Simulation summary

* α-cristobalite SiO$_{2}$(101) with 4.9 Q3 silanols (single Si-OH) per nm², reaction O-Mn(iPr-amd)* + NH3 → O-Mn(NH2)* + HiPr-amd (co-reactant's ligand exchange; following O-H* + Mn(iPr-amd)2 → O-Mn(iPr-amd)* + HiPr-amd; the grafted Mn is bonded to one O and one OH of the surface; iPr-amd = N,N'-diisopropylacetamidinato), 1.63 nm² cell: HSE06-D3(BJ)//r2SCAN+rVV10 (remark: not checked against measurements) adsorption energy before reaction (negative if bound) -0.85 eV, reaction energy from separated reactants to separated products, best site found 0.95 eV, energy of reaction from isolated reactants to adsorbed products, before any product desorbs 0.05 eV